Simulation summary

Compound, Space group, Case, Functional, Result
NbNi4As2, "P42/mnm, No. 136", -, r2SCAN meta-GGA, magnetization M 0.00 μB per atom
Bi14O20(SO4), "Cm, No. 8", Mg_Bi, "the study of a defect (r2SCAN, against HSE06's band edges)", ΔE_f of the defect at midgap under optimal growth conditions for its formation 0.58 eV